DFT results

InAg3O2 in Cmme, no. 67
functional: r²SCAN
energy of formation: -0.24 eV per atom

ordered Cd0.5Mg0.5Cl2, 2D slab, in-plane ε_xx = ε_yy = +1.6%
functional: PBE+D3(BJ)
energy relative to the unstrained cell: 2.420 meV/atom
mean in-plane stress, positive in tension: 0.683 N/m

KMgYN2 in P-4m2, no. 115
functional: revPBE+SOC
remark: doubtful
hole mass (harmonic mean over directions): 2.583 m_e

Ta2Nb2AsN3 in C2
functional: PET-OMAD-S (machine-learned potential)
lowest optical phonon at the zone centre (negative if imaginary): 122.5 cm⁻¹

SnCO4 in I-4, no. 82, +2.4% biaxial strain parallel to (001)
functional: GGA-PBE
lattice constant a: 4.958 Å
lattice constant c: 6.472 Å
density: 4.064 g/cm³
mean distance to the nearest neighbour: 1.505 Å
shortest distance from Sn to its first shell of neighbours: 2.003 Å
longest distance from Sn to its first shell of neighbours: 2.003 Å

Cd4HfSnO8 in P2/m, no. 10, -0.5% biaxial strain parallel to (010)
functional: GGA-PBE
mean electron mass: 0.18 electron masses

anatase (titanium(IV) oxide), uniaxial [001] strain of -1%
functional: LDA
mean transverse strain: 0.283 %

Ba2ZrPbO6 in P4/mmm, no. 123
functional: MACE-MPA-0 (machine-learned potential)
remark: without LO-TO splitting
top optical phonon: 634 cm⁻¹

AlW2Mo3 in Pm, +1% biaxial strain in the (100) plane
functional: PET-MAD-S 1.6 (machine-learned potential)
energy relative to the unstrained cell: 3.904 meV/atom
mean in-plane stress, positive in tension: 3.993 GPa

HgSb3 in I4/mmm, no. 139, at the lattice parameters of HgBi3
functional: GGA-PBE
remark: doubtful
density of states within about 0.2 eV of the Fermi level: 0.588 states/eV per atom

ordered LiTa0.5Nb0.5S3 in R3, no. 146
functional: GGA-PBE
energy of formation: -0.96 eV per atom

Pb3CdSn2S6 in Cmmm, no. 65, +0.75% biaxial strain parallel to (100)
functional: GGA-PBEsol
remark: doubtful: the average over energy may be far from the value at the Fermi level itself, and can even change the other way
density of states within about 0.4 eV of the Fermi level: 0.056 states/eV per atom

B1 hafnium(III) nitride
functional: GGA-PBE
density of states within about 0.2 eV of the Fermi level: 0.310 states/eV per atom
mean Fermi velocity: 10.70 10⁵ m/s
shear modulus (Hill average): 158.9 GPa
Young's modulus (Hill average): 399.0 GPa
elastic constant C11: 592.9 GPa
elastic constant C12: 111.1 GPa
expt.: shear modulus = 202 GPa (cubic), Young's modulus = 420 GPa (ceramic, 298 K, stoichiometric, porosity unknown), C11 = 679 GPa (rock salt), C12 = 119 GPa (rock salt)

ordered Hf0.75Ti0.25N in R-3m, no. 166, +1.6% biaxial strain parallel to (10-10)
functional: PET-MAD-S 1.6 (machine-learned potential)
energy relative to the unstrained cell: 7.290 meV/atom
mean in-plane stress, positive in tension: 6.485 GPa

TiW2MoS8 in P3m1, no. 156, uniaxial [11-20] strain of -1.5%
functional: PBE+D3(BJ)
volume: 17.4 Å³ per atom

KAg2Cl3 in Immm, no. 71, at the lattice parameters of KNa2Cl3
functional: PBE0
calculated band gap: 3.90 eV